{"compound": "β-trisilicon tetranitride", "space_group": "P6₃/m, #176", "system": "point defect Se_N, q = +2, S = 1/2, 3-fold coordinated N site with a mean Si–N distance of 1.73 Å, approximate C_3h symmetry", "method": "PBEsol on HSE06 geometries", "N↑ − N↓ summed over all N atoms [electrons]": 0.52, "N↑ − N↓ summed over all Se atoms [electrons]": 0.45, "N↑ − N↓ summed over all Si atoms [electrons]": 0.03}